Computed values

When an individual tungsten adatom on a two-monolayer pseudomorphic platinum film on Ir(111) is calculated with r2SCAN+rVV10 (remark: the added element's arrangement is assumed), the distance to the closest Pt atom at the transition state for the easiest surface hop is 2.32 Å, the Δz from the clean surface's topmost atom, at the saddle point of the hop with the lowest activation energy is 1.68 Å, the Bader charge at the saddle point of the lowest-barrier hop is 1.07 e and the absolute Hirshfeld spin moment of the adatom at the saddle point of the easiest hop is 0.65 μB.